1. monoclinic HfO2 (space group P21/c), La on Hf's site next to W on Hf's site, charge -1, spin 1, about C1 symmetry: DD-PBE0 on HSE06 geometries net spin on all the Hf atoms 0.07 electrons, net spin on all the La atoms 0.00 electrons, net spin on all the O atoms 0.45 electrons, net spin on all the W atoms 1.48 electrons